First-principles data

Q: What does PET-OMat-S (machine-learned potential) give for MnSbTe in No. 14?
A: The bulk modulus is 94 GPa.

Q: What does DFT (LDA) give for Cs2K2ZnSb2 in No. 166?
A: The bulk modulus is 16 GPa.

Q: What does PET-OMat-S (machine-learned potential) give for LiAg3Cd2Ge2Se6Te2 in P1?
A: The bulk modulus is 38 GPa.

Task: estimate the SevenNet-l3i5 (machine-learned potential) result for AuAg3In in No. 160.
Answer: bulk modulus 77 GPa

Q: What does DFT (PBEsol) give for TiNb2Mo2Co in I4/mmm?
A: The bulk modulus is 215 GPa.

Q: What does PET-MAD-S 1.6 (machine-learned potential) give for ordered Hf0.5Zr1.5Pd in No. 99?
A: The bulk modulus is 103 GPa.

Q: What does SevenNet-l3i5 (machine-learned potential) give for AgZnPO4 in I-4?
A: The bulk modulus is 71 GPa.

Q: What does rVV10 give for InTaOBr4 in C2?
A: The bulk modulus is 27 GPa.

Task: estimate the PET-OMat-S (machine-learned potential) result for MnCr2Co6Ge3 in C2/m.
Answer: bulk modulus 191 GPa

Q: What does r2SCAN+rVV10 give for Pb4At7I in No. 8?
A: The bulk modulus is 15 GPa.

Task: estimate the SevenNet-0 (machine-learned potential) result for RbAgPtF6 in No. 149.
Answer: bulk modulus 20 GPa

Task: estimate the SevenNet-0 (machine-learned potential) result for Hf2NiSi2 in No. 12.
Answer: bulk modulus 166 GPa

Task: estimate the DFT (PBEsol) result for CrFe2Ni5 in I4/mmm (remark: doubtful).
Answer: bulk modulus 212 GPa

Q: What does DFT (r2SCAN) give for ordered Cd0.25Hg0.25Zn0.5S0.75Se0.25 in No. 8?
A: The bulk modulus is 65 GPa.

Q: What does DFT (PBEsol) give for MoNi5 in No. 65?
A: The bulk modulus is 244 GPa.

Q: What does DFT (PBEsol) give for Sc4Ge2O in No. 139?
A: The bulk modulus is 104 GPa.

Task: estimate the SevenNet-l3i5 (machine-learned potential) result for BaSrTaNbO6 in F-43m.
Answer: bulk modulus 170 GPa

Task: estimate the DFT (PBEsol) result for CaMg5Cu2 in No. 71.
Answer: bulk modulus 43 GPa

Task: estimate the DFT (r2SCAN) result for ordered Ba0.5Sr0.5Ga2Te4 in No. 21.
Answer: bulk modulus 24 GPa

Q: What does PET-OMAD-S (machine-learned potential) give for SrPdSn in No. 189?
A: The bulk modulus is 64 GPa.

Task: estimate the MACE-MPA-0 (machine-learned potential) result for Y4PtCu3 in Pmm2.
Answer: bulk modulus 67 GPa

Q: What does DFT (PBEsol) give for Hf2Ni4ZnIn in No. 164?
A: The bulk modulus is 162 GPa.

Q: What does DFT (PBEsol) give for BaPt4Si4 in I4/m?
A: The bulk modulus is 137 GPa.

Task: estimate the DFT (PBEsol) result for Fr4CuBr3 in Cmmm.
Answer: bulk modulus 11 GPa

Q: What does DFT (r2SCAN) give for HfSnO4 in No. 65?
A: The bulk modulus is 217 GPa.

Task: estimate the DFT (PBEsol) result for YNbN2O in Pmc21.
Answer: bulk modulus 177 GPa

Q: What does PET-OMat-S (machine-learned potential) give for Ca2RhIn3 in No. 194?
A: The bulk modulus is 55 GPa.

Task: estimate the DFT (PBEsol) result for CaFeCoC2 in No. 119.
Answer: bulk modulus 142 GPa

Q: What does MACE-MPA-0 (machine-learned potential) give for CrRu2 in Pnma?
A: The bulk modulus is 284 GPa.

Q: What does DFT (PBEsol) give for LaPt3Sb in No. 107?
A: The bulk modulus is 141 GPa.

Task: estimate the PET-MAD-S 1.6 (machine-learned potential) result for TiRhZn in No. 164.
Answer: bulk modulus 157 GPa

Q: What does DFT (PBEsol) give for TiTaMnIr in F-43m?
A: The bulk modulus is 249 GPa.